DFT results

HSE06 on r²SCAN geometries gives Zn2SnO4 (P4122) with Ti replacing 12.5% of the Zn atoms, i.e. 3.1×10²¹ Ti atoms per cm³ (periodic array of neutral dopants, site beside 6 O, at the undoped r2SCAN lattice, no spin-orbit coupling) (remark: not checked against measurements; the valence band edge is ill-defined) a band center of the minority-spin Ti d impurity band in the conduction band relative to E_VBM of 6.42 eV, a bottom of the Ti d level in the conduction band in the minority-spin channel, referenced to the valence band maximum of 5.85 eV, a top of the minority-spin Ti d level in the conduction band above the valence band edge of 7.31 eV, an occupation of the minority-spin Ti d state in the CB of 0.0 % and a fraction of the minority-spin Ti d conduction-band state localized on Ti of 59 %.